Calculated properties

According to DFT-r2SCAN, Bi on Ga's site in Ga3AlP4 in P-43m (an ordered alloy) has a distance from the Bi atom to its nearest neighbour, P (charge 0) of 2.71 Å and a displacement of the Bi atom from the lattice site (charge 0) of 0.01 Å.